Computed values

Task: estimate the scalar-relativistic r2SCAN result for an isolated pair of neutral Ge and Xe atoms (lowest electronic state found).
Answer: highest occupied molecular orbital (HOMO) energy at r = 0.7 Å -3.17 eV, highest occupied molecular orbital (HOMO) energy at r = 0.8 Å -3.17 eV, highest occupied molecular orbital (HOMO) energy at r = 0.9 Å -3.21 eV, highest occupied molecular orbital (HOMO) energy at r = 1 Å -3.32 eV, highest occupied molecular orbital (HOMO) energy at r = 1.1 Å -3.43 eV and highest occupied molecular orbital (HOMO) energy at r = 1.2 Å -3.52 eV

Task: estimate the scalar-relativistic r2SCAN result for the N + Zr system (two neutral atoms in free space) (lowest-energy electronic state found).
Answer: highest occupied molecular orbital (HOMO) energy at r = 0.45 Å -3.95 eV, highest occupied molecular orbital (HOMO) energy at r = 0.5 Å -3.65 eV, highest occupied molecular orbital (HOMO) energy at r = 0.6 Å -3.37 eV, highest occupied molecular orbital (HOMO) energy at r = 0.7 Å -3.13 eV, highest occupied molecular orbital (HOMO) energy at r = 0.8 Å -2.20 eV and highest occupied molecular orbital (HOMO) energy at r = 0.9 Å -2.15 eV

Task: estimate the scalar-relativistic r2SCAN result for the Si + Pb system (two neutral atoms in free space) (lowest-energy electronic state found).
Answer: highest occupied molecular orbital (HOMO) energy at r = 1.2 Å -6.56 eV, highest occupied molecular orbital (HOMO) energy at r = 1.3 Å -6.39 eV, highest occupied molecular orbital (HOMO) energy at r = 1.4 Å -6.23 eV, highest occupied molecular orbital (HOMO) energy at r = 1.5 Å -6.07 eV, highest occupied molecular orbital (HOMO) energy at r = 1.6 Å -5.92 eV and highest occupied molecular orbital (HOMO) energy at r = 1.8 Å -5.60 eV

Q: What does scalar-relativistic r2SCAN give for an isolated pair of neutral B and Cu atoms (lowest electronic state found)?
A: The highest occupied molecular orbital (HOMO) energy at r = 0.8 Å is -4.61 eV, the highest occupied molecular orbital (HOMO) energy at r = 0.9 Å is -4.60 eV, the highest occupied molecular orbital (HOMO) energy at r = 1 Å is -4.58 eV, the highest occupied molecular orbital (HOMO) energy at r = 1.1 Å is -4.53 eV, the highest occupied molecular orbital (HOMO) energy at r = 1.2 Å is -4.46 eV and the highest occupied molecular orbital (HOMO) energy at r = 1.3 Å is -4.38 eV.

Task: estimate the scalar-relativistic r2SCAN result for the Li + K system (two neutral atoms in free space) (lowest-energy electronic state found).
Answer: highest occupied molecular orbital (HOMO) energy at r = 0.05 Å -2.99 eV, highest occupied molecular orbital (HOMO) energy at r = 0.07 Å -2.91 eV, highest occupied molecular orbital (HOMO) energy at r = 0.1 Å -3.26 eV, highest occupied molecular orbital (HOMO) energy at r = 0.125 Å -3.35 eV, highest occupied molecular orbital (HOMO) energy at r = 0.15 Å -2.93 eV and highest occupied molecular orbital (HOMO) energy at r = 0.2 Å -2.99 eV

Task: estimate the scalar-relativistic r2SCAN result for the V + Ga system (two neutral atoms in free space) (lowest-energy electronic state found).
Answer: highest occupied molecular orbital (HOMO) energy at r = 0.6 Å -2.83 eV, highest occupied molecular orbital (HOMO) energy at r = 0.7 Å -3.39 eV, highest occupied molecular orbital (HOMO) energy at r = 0.8 Å -3.34 eV, highest occupied molecular orbital (HOMO) energy at r = 0.9 Å -3.56 eV, highest occupied molecular orbital (HOMO) energy at r = 1 Å -3.88 eV and highest occupied molecular orbital (HOMO) energy at r = 1.1 Å -3.86 eV

Task: estimate the scalar-relativistic r2SCAN result for the V + Zr system (two neutral atoms in free space) (lowest-energy electronic state found).
Answer: highest occupied molecular orbital (HOMO) energy at r = 0.6 Å -3.10 eV, highest occupied molecular orbital (HOMO) energy at r = 0.7 Å -2.96 eV, highest occupied molecular orbital (HOMO) energy at r = 0.8 Å -3.00 eV, highest occupied molecular orbital (HOMO) energy at r = 0.9 Å -4.68 eV, highest occupied molecular orbital (HOMO) energy at r = 1 Å -4.74 eV and highest occupied molecular orbital (HOMO) energy at r = 1.1 Å -4.33 eV

Q: What does scalar-relativistic r2SCAN give for an isolated pair of neutral P and Ti atoms (lowest electronic state found)?
A: The highest occupied molecular orbital (HOMO) energy at r = 1 Å is -3.33 eV, the highest occupied molecular orbital (HOMO) energy at r = 1.1 Å is -2.76 eV, the highest occupied molecular orbital (HOMO) energy at r = 1.2 Å is -3.15 eV, the highest occupied molecular orbital (HOMO) energy at r = 1.3 Å is -3.62 eV, the highest occupied molecular orbital (HOMO) energy at r = 1.4 Å is -3.63 eV and the highest occupied molecular orbital (HOMO) energy at r = 1.5 Å is -3.54 eV.

Q: What does scalar-relativistic r2SCAN give for the N + I system (two neutral atoms in free space) (lowest-energy electronic state found)?
A: The highest occupied molecular orbital (HOMO) energy at r = 1.8 Å is -6.31 eV and the highest occupied molecular orbital (HOMO) energy at r = 2 Å is -6.78 eV.

Q: What does scalar-relativistic r2SCAN give for the Nb + Pd system (two neutral atoms in free space) (lowest-energy electronic state found)?
A: The highest occupied molecular orbital (HOMO) energy at r = 0.3 Å is -4.37 eV, the highest occupied molecular orbital (HOMO) energy at r = 0.35 Å is -4.35 eV, the highest occupied molecular orbital (HOMO) energy at r = 0.4 Å is -3.38 eV, the highest occupied molecular orbital (HOMO) energy at r = 0.45 Å is -3.65 eV, the highest occupied molecular orbital (HOMO) energy at r = 0.5 Å is -4.18 eV and the highest occupied molecular orbital (HOMO) energy at r = 0.6 Å is -3.14 eV.

Q: What does scalar-relativistic r2SCAN give for the Mn + Ba system (two neutral atoms in free space) (lowest-energy electronic state found)?
A: The highest occupied molecular orbital (HOMO) energy at r = 2.2 Å is -3.28 eV, the highest occupied molecular orbital (HOMO) energy at r = 2.4 Å is -2.98 eV and the highest occupied molecular orbital (HOMO) energy at r = 2.6 Å is -2.66 eV.

Task: estimate the scalar-relativistic r2SCAN result for the Sc + Os system (two neutral atoms in free space) (lowest-energy electronic state found).
Answer: highest occupied molecular orbital (HOMO) energy at r = 0.3 Å -4.12 eV, highest occupied molecular orbital (HOMO) energy at r = 0.35 Å -4.84 eV, highest occupied molecular orbital (HOMO) energy at r = 0.4 Å -4.62 eV, highest occupied molecular orbital (HOMO) energy at r = 0.45 Å -2.53 eV, highest occupied molecular orbital (HOMO) energy at r = 0.5 Å -2.03 eV and highest occupied molecular orbital (HOMO) energy at r = 0.6 Å -1.92 eV

Task: estimate the scalar-relativistic r2SCAN result for the Na + Os system (two neutral atoms in free space) (lowest-energy electronic state found).
Answer: highest occupied molecular orbital (HOMO) energy at r = 0.6 Å -4.78 eV, highest occupied molecular orbital (HOMO) energy at r = 0.7 Å -4.73 eV, highest occupied molecular orbital (HOMO) energy at r = 0.8 Å -4.21 eV, highest occupied molecular orbital (HOMO) energy at r = 0.9 Å -3.60 eV, highest occupied molecular orbital (HOMO) energy at r = 1 Å -2.35 eV and highest occupied molecular orbital (HOMO) energy at r = 1.1 Å -2.84 eV

Task: estimate the scalar-relativistic r2SCAN result for an isolated pair of neutral S and Ca atoms (lowest electronic state found).
Answer: highest occupied molecular orbital (HOMO) energy at r = 1.6 Å -3.21 eV, highest occupied molecular orbital (HOMO) energy at r = 1.8 Å -3.89 eV and highest occupied molecular orbital (HOMO) energy at r = 2 Å -4.28 eV

Task: estimate the scalar-relativistic r2SCAN result for the B + Pb system (two neutral atoms in free space) (lowest-energy electronic state found).
Answer: highest occupied molecular orbital (HOMO) energy at r = 0.2 Å -2.31 eV, highest occupied molecular orbital (HOMO) energy at r = 0.25 Å -2.40 eV, highest occupied molecular orbital (HOMO) energy at r = 0.3 Å -2.89 eV, highest occupied molecular orbital (HOMO) energy at r = 0.35 Å -3.67 eV, highest occupied molecular orbital (HOMO) energy at r = 0.4 Å -4.17 eV and highest occupied molecular orbital (HOMO) energy at r = 0.45 Å -4.99 eV

Q: What does scalar-relativistic r2SCAN give for a system of two uncharged V atoms in free space (lowest-energy electronic state found)?
A: The highest occupied molecular orbital (HOMO) energy at r = 0.5 Å is -3.24 eV, the highest occupied molecular orbital (HOMO) energy at r = 0.6 Å is -3.93 eV, the highest occupied molecular orbital (HOMO) energy at r = 0.7 Å is -3.59 eV, the highest occupied molecular orbital (HOMO) energy at r = 0.8 Å is -3.39 eV, the highest occupied molecular orbital (HOMO) energy at r = 0.9 Å is -4.82 eV and the highest occupied molecular orbital (HOMO) energy at r = 1 Å is -3.44 eV.

Q: What does scalar-relativistic r2SCAN give for the O + Cs system (two neutral atoms in free space) (lowest-energy electronic state found)?
A: The highest occupied molecular orbital (HOMO) energy at r = 1.1 Å is -2.63 eV, the highest occupied molecular orbital (HOMO) energy at r = 1.2 Å is -2.85 eV, the highest occupied molecular orbital (HOMO) energy at r = 1.3 Å is -3.08 eV, the highest occupied molecular orbital (HOMO) energy at r = 1.4 Å is -3.35 eV, the highest occupied molecular orbital (HOMO) energy at r = 1.5 Å is -3.65 eV and the highest occupied molecular orbital (HOMO) energy at r = 1.6 Å is -4.00 eV.

Task: estimate the scalar-relativistic r2SCAN result for an isolated pair of neutral H and Nb atoms (lowest electronic state found).
Answer: highest occupied molecular orbital (HOMO) energy at r = 0.25 Å -4.51 eV, highest occupied molecular orbital (HOMO) energy at r = 0.3 Å -4.41 eV, highest occupied molecular orbital (HOMO) energy at r = 0.35 Å -4.27 eV, highest occupied molecular orbital (HOMO) energy at r = 0.4 Å -4.54 eV, highest occupied molecular orbital (HOMO) energy at r = 0.45 Å -4.31 eV and highest occupied molecular orbital (HOMO) energy at r = 0.5 Å -4.13 eV

Task: estimate the scalar-relativistic r2SCAN result for an isolated pair of neutral Tc and Hg atoms (lowest electronic state found).
Answer: highest occupied molecular orbital (HOMO) energy at r = 2.6 Å -3.59 eV

Q: What does scalar-relativistic r2SCAN give for the Pd + Ta system (two neutral atoms in free space) (lowest-energy electronic state found)?
A: The highest occupied molecular orbital (HOMO) energy at r = 0.4 Å is -4.02 eV, the highest occupied molecular orbital (HOMO) energy at r = 0.45 Å is -4.22 eV, the highest occupied molecular orbital (HOMO) energy at r = 0.5 Å is -3.88 eV, the highest occupied molecular orbital (HOMO) energy at r = 0.6 Å is -3.13 eV, the highest occupied molecular orbital (HOMO) energy at r = 0.7 Å is -4.23 eV and the highest occupied molecular orbital (HOMO) energy at r = 0.8 Å is -4.17 eV.

Task: estimate the scalar-relativistic r2SCAN result for the Mn + Hg system (two neutral atoms in free space) (lowest-energy electronic state found).
Answer: highest occupied molecular orbital (HOMO) energy at r = 0.7 Å -4.05 eV, highest occupied molecular orbital (HOMO) energy at r = 0.8 Å -3.96 eV, highest occupied molecular orbital (HOMO) energy at r = 0.9 Å -4.03 eV, highest occupied molecular orbital (HOMO) energy at r = 1 Å -4.25 eV, highest occupied molecular orbital (HOMO) energy at r = 1.1 Å -4.62 eV and highest occupied molecular orbital (HOMO) energy at r = 1.2 Å -4.60 eV

Q: What does scalar-relativistic r2SCAN give for an isolated pair of neutral C and Zr atoms (lowest electronic state found)?
A: The highest occupied molecular orbital (HOMO) energy at r = 0.4 Å is -3.11 eV, the highest occupied molecular orbital (HOMO) energy at r = 0.45 Å is -2.65 eV, the highest occupied molecular orbital (HOMO) energy at r = 0.5 Å is -2.37 eV, the highest occupied molecular orbital (HOMO) energy at r = 0.6 Å is -1.92 eV, the highest occupied molecular orbital (HOMO) energy at r = 0.7 Å is -3.02 eV and the highest occupied molecular orbital (HOMO) energy at r = 0.8 Å is -3.11 eV.

Task: estimate the scalar-relativistic r2SCAN result for the Y + Re system (two neutral atoms in free space) (lowest-energy electronic state found).
Answer: highest occupied molecular orbital (HOMO) energy at r = 1.4 Å -3.86 eV, highest occupied molecular orbital (HOMO) energy at r = 1.5 Å -3.32 eV, highest occupied molecular orbital (HOMO) energy at r = 1.6 Å -2.95 eV, highest occupied molecular orbital (HOMO) energy at r = 1.8 Å -3.59 eV, highest occupied molecular orbital (HOMO) energy at r = 2 Å -3.50 eV and highest occupied molecular orbital (HOMO) energy at r = 2.2 Å -3.27 eV

Task: estimate the scalar-relativistic r2SCAN result for an isolated pair of neutral Ga atoms (lowest electronic state found).
Answer: highest occupied molecular orbital (HOMO) energy at r = 1.2 Å -5.82 eV, highest occupied molecular orbital (HOMO) energy at r = 1.3 Å -5.94 eV, highest occupied molecular orbital (HOMO) energy at r = 1.4 Å -5.90 eV, highest occupied molecular orbital (HOMO) energy at r = 1.5 Å -5.67 eV, highest occupied molecular orbital (HOMO) energy at r = 1.6 Å -5.47 eV and highest occupied molecular orbital (HOMO) energy at r = 1.8 Å -5.10 eV

Task: estimate the scalar-relativistic r2SCAN result for an isolated pair of neutral Na and Hg atoms (lowest electronic state found).
Answer: highest occupied molecular orbital (HOMO) energy at r = 2 Å -2.81 eV, highest occupied molecular orbital (HOMO) energy at r = 2.2 Å -2.85 eV, highest occupied molecular orbital (HOMO) energy at r = 2.4 Å -2.89 eV, highest occupied molecular orbital (HOMO) energy at r = 2.6 Å -2.94 eV, highest occupied molecular orbital (HOMO) energy at r = 2.8 Å -2.98 eV and highest occupied molecular orbital (HOMO) energy at r = 3 Å -3.03 eV

Task: estimate the scalar-relativistic r2SCAN result for an isolated pair of neutral Na and Rh atoms (lowest electronic state found).
Answer: highest occupied molecular orbital (HOMO) energy at r = 0.2 Å -3.74 eV, highest occupied molecular orbital (HOMO) energy at r = 0.25 Å -3.57 eV, highest occupied molecular orbital (HOMO) energy at r = 0.3 Å -3.78 eV, highest occupied molecular orbital (HOMO) energy at r = 0.35 Å -3.94 eV, highest occupied molecular orbital (HOMO) energy at r = 0.4 Å -4.17 eV and highest occupied molecular orbital (HOMO) energy at r = 0.45 Å -5.94 eV

Task: estimate the scalar-relativistic r2SCAN result for an isolated pair of neutral Zr and Pt atoms (lowest electronic state found).
Answer: highest occupied molecular orbital (HOMO) energy at r = 0.8 Å -4.15 eV, highest occupied molecular orbital (HOMO) energy at r = 0.9 Å -3.93 eV, highest occupied molecular orbital (HOMO) energy at r = 1 Å -3.85 eV, highest occupied molecular orbital (HOMO) energy at r = 1.1 Å -3.80 eV, highest occupied molecular orbital (HOMO) energy at r = 1.2 Å -3.72 eV and highest occupied molecular orbital (HOMO) energy at r = 1.3 Å -3.77 eV

Q: What does scalar-relativistic r2SCAN give for an isolated pair of neutral Nb and Te atoms (lowest electronic state found)?
A: The highest occupied molecular orbital (HOMO) energy at r = 2.4 Å is -4.47 eV.

Q: What does scalar-relativistic r2SCAN give for an isolated pair of neutral He and Ca atoms (lowest electronic state found)?
A: The highest occupied molecular orbital (HOMO) energy at r = 1.2 Å is -3.52 eV, the highest occupied molecular orbital (HOMO) energy at r = 1.3 Å is -3.47 eV, the highest occupied molecular orbital (HOMO) energy at r = 1.4 Å is -3.43 eV, the highest occupied molecular orbital (HOMO) energy at r = 1.5 Å is -3.41 eV, the highest occupied molecular orbital (HOMO) energy at r = 1.6 Å is -3.39 eV and the highest occupied molecular orbital (HOMO) energy at r = 1.8 Å is -3.39 eV.

Task: estimate the scalar-relativistic r2SCAN result for an isolated pair of neutral Cl and Sb atoms (lowest electronic state found).
Answer: highest occupied molecular orbital (HOMO) energy at r = 0.6 Å -3.08 eV, highest occupied molecular orbital (HOMO) energy at r = 0.7 Å -3.57 eV, highest occupied molecular orbital (HOMO) energy at r = 0.8 Å -3.61 eV, highest occupied molecular orbital (HOMO) energy at r = 0.9 Å -3.68 eV, highest occupied molecular orbital (HOMO) energy at r = 1 Å -3.77 eV and highest occupied molecular orbital (HOMO) energy at r = 1.1 Å -3.83 eV

Task: estimate the scalar-relativistic r2SCAN result for the Tc + Rh system (two neutral atoms in free space) (lowest-energy electronic state found).
Answer: highest occupied molecular orbital (HOMO) energy at r = 1.3 Å -3.74 eV, highest occupied molecular orbital (HOMO) energy at r = 1.4 Å -3.32 eV, highest occupied molecular orbital (HOMO) energy at r = 1.5 Å -3.39 eV, highest occupied molecular orbital (HOMO) energy at r = 1.6 Å -3.49 eV, highest occupied molecular orbital (HOMO) energy at r = 1.8 Å -3.91 eV and highest occupied molecular orbital (HOMO) energy at r = 2 Å -4.43 eV

Q: What does scalar-relativistic r2SCAN give for the Cs + Bi system (two neutral atoms in free space) (lowest-energy electronic state found)?
A: The highest occupied molecular orbital (HOMO) energy at r = 2.6 Å is -3.45 eV, the highest occupied molecular orbital (HOMO) energy at r = 2.8 Å is -3.06 eV and the highest occupied molecular orbital (HOMO) energy at r = 3 Å is -2.87 eV.